r²SCAN predicts that PRhTa(012) (space group #62) has an E_vac − EF of 4.41 eV. optB86b-vdW predicts that the (001) surface of RbIrAs (space group P4/nmm) has an E_vac − EF of 2.56 eV. r²SCAN gives MnNi₄(231) (space group #87) an E_vac − EF of 4.36 eV. r2SCAN+rVV10 predicts that Ta₂Te(0001) (space group #164) has an E_vac − EF of 4.53 eV. r²SCAN predicts that B₆Ce₂Ni₂₁(100) (space group #225) (spin polarization neglected) has an E_vac − EF of 3.28 eV. r2SCAN+rVV10 gives Bi₂InTe₄(0001) (space group #166) an E_vac − EF of 4.77 eV. r²SCAN gives the (001) surface of PbMoO2 (space group C2/m) an E_vac − EF of 3.30 eV. r²SCAN gives the (041) surface of SrMg2Pd (space group Cmcm) an E_vac − EF of 3.00 eV. r²SCAN predicts that Sc₃Se(011) (space group #62) has an E_vac − EF of 2.75 eV. r²SCAN predicts that Rh₃Sn₇(211) (space group #229) has an E_vac − EF of 4.32 eV. r²SCAN gives Mg₂Ni₃P(20-25) (space group #166) (spin polarization neglected) an E_vac − EF of 3.88 eV. r²SCAN gives the (001) surface of MnFe2Sn3 (space group Cmmm) an E_vac − EF of 4.66 eV.